Computed values

Q: What does HSE06 hybrid DFT give for a zinc substitutional on indium (Zn_In) in cubic indium oxide (charge 0, spin 1/2, on the In site with 6 O at a mean 2.19 Å, about C2 symmetry, nucleus: In with 6 O at 2.12 to 2.24 Å, 2.24 Å from the atom with the most spin, mean of 2 alike) (remark: a lower, rearranged state exists; the isotropic part lacks core polarization)?
A: The A(¹¹⁵In) principal value (smallest in magnitude) is -64.2 MHz, the A(¹¹⁵In) principal value (second largest in magnitude) is -65.0 MHz and the largest-magnitude principal component of the indium-115 hyperfine interaction is -67.4 MHz.